Computed values

Within hybrid DFT (HSE06), FeZn2Zr3 [P4/mmm, no. 123] is found to have a cell volume per atom of 18 A^3/atom.
Within MEAM (force field), CuPt3 [Cmmm, no. 65] is found to have a cell volume per atom of 14 A^3/atom.
BaNiSi2 [R3m, no. 160] was studied in SevenNet-0 (machine-learned potential), where its cell volume per atom equals 21 A^3/atom.
C2PSbZr4 [P-6m2, no. 187] was studied in r2SCAN-L, where its cell volume per atom equals 17 A^3/atom.
Within DFT (PBEsol), cesium calcium tribromide (CsCaBr3) [P4/mbm, no. 127] is found to have a cell volume per atom of 36 A^3/atom.
Within hybrid DFT (HSE06), Ag2SnZn [Cmmm, no. 65] (remark: doubtful: it relaxed to a cell whose proportions differ from the given one's by over 8%) is found to have a cell volume per atom of 19 A^3/atom.
Within DFT (PBEsol), FrBaF3 [R3c] is found to have a cell volume per atom of 25 A^3/atom.
RbTlCu2I4 [I222] was studied in r2SCAN0, where its cell volume per atom equals 39 A^3/atom.